formula & space group & case & theory & remark & formation energy E$_{f}$ [eV] \\
\hline
triclinic Sc$_{6}$GeAs$_{2}$Te$_{3}$ & No. 2 & neutral V$_{\mathrm{Sc}}$ (next to 3 As and 3 Te), 36-atom cell, μ$_{i}$ = μ$_{i}$(pure element) & PBEsol & - & 2.54 \\
monoclinic Ag$_{5}$CuAl$_{4}$ & No. 6 & neutral V$_{\mathrm{Ag}}$ (site 5 of 5), 40-atom cell, μ$_{i}$ = μ$_{i}$(pure element) & BEEF-vdW & doubtful: it includes the strain energy of another functional's geometry & 0.54 \\